Computed values

r²SCAN gives rhombohedral GdHfN₂ (R3̄m, No. 166) an E_form of -1.90 eV per atom.

r²SCAN+rVV10 gives trigonal RbTl₂IBr₂ (P3̄m1, No. 164) an E_form of -1.20 eV per atom.

r²SCAN+rVV10 predicts that tetragonal ZnCN₂ (I4̄2d, No. 122) has an E_form of -0.17 eV per atom.

r²SCAN predicts that CaCoRh2B2 (Cmmm) has an E_form of -0.53 eV per atom.

r²SCAN+U gives AgMnSbBr6 (Pnn2) an E_form of -0.79 eV per atom.

r²SCAN+U predicts that LiY5Mo2O12 (Cm) has an E_form of -3.28 eV per atom.

r²SCAN predicts that monoclinic Ti₄N₅ (C2/m, No. 12) has an E_form of -1.73 eV per atom.

GGA-PBEsol gives Fe3Co4NiGa2 (R3m) an E_form of -0.16 eV per atom.

r²SCAN+U gives triclinic FePdF₆ (P1̄, No. 2) an E_form of -2.02 eV per atom.

r²SCAN+rVV10 gives monoclinic BiScSe₃ (P2₁/m, No. 11) (non-spin-polarized) an E_form of -1.17 eV per atom.

r²SCAN+U predicts that CaCoO3 (P21/c) has an E_form of -1.89 eV per atom.

r²SCAN+rVV10 predicts that rhombohedral YFe₂O₄ (R3̄m, No. 166) has an E_form of -2.40 eV per atom.

GGA-PBE predicts that monoclinic HgMoO₄ (C2/c, No. 15) has an E_form of -1.44 eV per atom.

r²SCAN gives monoclinic LiAu₂F₆ (C2/c, No. 15) an E_form of -1.53 eV per atom.

r²SCAN+rVV10 gives rhombohedral Sb₃AsTe₃ (R3m, No. 160) an E_form of -0.07 eV per atom.

HSE gives zinc-blende MnSe an E_form of -1.07 eV per atom. In the lab, MnSe (Fm-3m) shows a formation enthalpy of -37 kcal/mol (298 K).